Calculated properties

Within DFT-r2SCAN, a Zn atom (bonded to 5 O; 2.84 Å from the defect) at interstitial H (charge -1; as H on metal; nearest metals Zn at 1.6 Å, In at 2.1 Å, Zn at 2.8 Å, In at 3.0 Å and Ga at 3.3 Å) in InGaZnO4 in the amorphous phase (remark: such values missed their lab check; a learned potential made the glass; usually not the lowest form at this charge) is found to have a nuclear quadrupole coupling constant C_Q of ⁶⁷Zn of 20.9 MHz and an asymmetry parameter η of the electric field gradient tensor of 0.44.